Si, substitutional Mg atom, charge -1, spin 1/2, about C3v symmetry, nucleus: Si with 4 Si at 2.34 to 2.36 Å, 6.17 Å from the atom with the most spin, mean of 3 alike; PBEsol on HSE06 geometries (remark: the isotropic part lacks core polarization); isotropic ²⁹Si hyperfine coupling a -4.02 MHz; axial ²⁹Si hyperfine coupling b (A∥ = a + 2b) -2.71 MHz
amorphous SiO2 with 4.1 OH/nm², reaction O-H* + MoO2Cl2 → O-MoO2Cl* + HCl at a full inhibitor layer of methanesulfonic acid (bound by MeSO3H + OH* → CH3SO3* + H2O; 3.4 per nm²), in-plane cell area 1.45 nm², pressure of the gas 10 Pa; transition-state theory on optB88-vdW//r²SCAN+rVV10 (remark: not checked against measurements; one patch of a glass that a learned potential made; the slab has a lower form; with estimated vibrations); log10 of the net rate per site in s⁻¹, ignoring competing reactions (250 °C) -14.0; log10 of the net rate per site in s⁻¹, ignoring competing reactions (400 °C) -10.9; log10 of the net rate per site in s⁻¹, ignoring competing reactions (550 °C) -8.9
Al3Sc (Pm-3m, No. 221), freestanding 1.89 nm (111) film, number of atomic layers N = 8; PBEsol on rescaled r²SCAN geometries (remark: this method missed its lab check on elements' work functions); work function 4.37 eV
gaseous MoCl(OMe), name: chloro(methoxo)molybdenum; ωB97M-V without VV10//ωB97X-D3(BJ); dipole moment 2.98 D
α-Al2O3 (R-3c), Ge migration by the interstitial mechanism, path: the lowest for long-range travel, charge +4; PBEsol (remark: a rival form or path lies close; not checked against measurements); lowest principal value of the saddle's elastic dipole less the ground state's orientation average (positive if it expands the crystal) 2.0 eV; middle principal value of the saddle's elastic dipole less the ground state's orientation average (positive if it expands the crystal) 8.0 eV; highest principal value of the saddle's elastic dipole less the ground state's orientation average (positive if it expands the crystal) 21.5 eV
gas-phase addition reaction of MoO2I2 with HCl giving MoO(OH)ClI2; ωB97M-V//ωB97X-D3(BJ) (remark: not checked against measurements; part of the path wasn't followed, so the barrier may be higher); activation enthalpy at 298 K (from separated reactants, singlet path) 59.7 kJ/mol
slab model of the antipolar orthorhombic Pbca ZrO2 (100) surface (free-standing, 6 cation layers), 1 adsorbed H2O per face per 27 Å² surface unit cell, indices based on a 10.1 × 5.3 × 5.1 Å unit cell; r²SCAN+rVV10 (remark: not checked against measurements; sensitive to the arrangement of H; the k-mesh can miss a band edge); ionisation energy (mean of both faces) 6.85 eV; electron affinity (mean of both faces) 2.58 eV; computed band gap (counting any surface states) 4.27 eV
CuAl2 (I4/mcm, No. 140), Al-site Au, rich conditions defined by equilibrium with the elemental solids or by vacancy formation energies falling to zero, other intermetallic or compound phases disregarded; r2SCAN (remark: not checked against measurements); solution energy (Cu-rich, Au from bulk Au) -0.10 eV; solution energy (Al-rich, Au from bulk Au) 0.14 eV
tetragonal GeO2, Ge-site Ta; r2SCAN; distance from the Ta atom to its nearest neighbour, O (charge +1) 1.96 Å; displacement of the Ta atom from the lattice site (charge +1) 0.00 Å; distance from the Ta atom to its nearest neighbour, O (charge 0) 1.98 Å; displacement of the Ta atom from the lattice site (charge 0) 0.00 Å
wurtzite AlN with Mg on 8.33% of the cation sites and Si on 8.33% of the cation sites, (0001) film at -2% biaxial strain, one quasi-random Al40Mg4Si4N48 cell; LDA (remark: not checked against measurements); lattice constant a 3.032 Å; lattice constant c 5.013 Å
bare tungsten(110), methoxytrimethylsilane adsorbed, supercell area of 1.13 nm²; transition-state theory on r²SCAN+rVV10; Arrhenius activation energy of molecular desorption (250 °C) 1.00 eV; log10 of the prefactor of molecular desorption in s⁻¹ (250 °C) 18.2; log10 of the rate constant of molecular desorption in s⁻¹ (150 °C) 6.3; log10 of the rate constant of molecular desorption in s⁻¹ (250 °C) 8.6; log10 of the rate constant of molecular desorption in s⁻¹ (350 °C) 10.1; log10 of the rate constant of molecular desorption in s⁻¹ (450 °C) 11.2
pseudomorphic Ta on bare TiC(100), 2 monolayers; r²SCAN+rVV10; work function 4.54 eV; shortest distance from the first layer to substrate C 2.14 Å; Bader charge per atom of the first layer 0.47 e; magnitude of the top layer's Hirshfeld spin moment per atom 0.00 μB; top layer's d-band centre relative to the Fermi level 0.93 eV